1. gaseous AlHF, name: fluorohydridoaluminium: ωB97M-V//ωB97X-D3(BJ) (remark: not checked against measurements) vertical ionization energy 8.40 eV, vertical electron affinity 1.07 eV, adiabatic electron affinity 1.37 eV, anion vertical detachment energy 1.57 eV
2. α-cristobalite SiO2(101) with 4.9 single silanols per nm², reaction O-SiHMe2* + H → O-SiHMe(CH2)* + H2 (hydrogen abstraction by a radical; following O-H* + SiH2Me2 → O-SiHMe2* + H2; the grafted Si is bonded to one O of the surface), 1.63 nm² cell: rev-vdW-DF2//r2SCAN+rVV10 (remark: not checked against measurements; no other adsorption site was searched) adsorption energy before reaction (negative if bound) -0.08 eV